At the DFT (r2SCAN) level, the (1 1 0) facet of NdP5 (space group P2_1/m) (outermost layer P, subsurface P and P, from the bulk band edges) (remark: 4f levels left out) shows an ionization energy of 5.17 eV.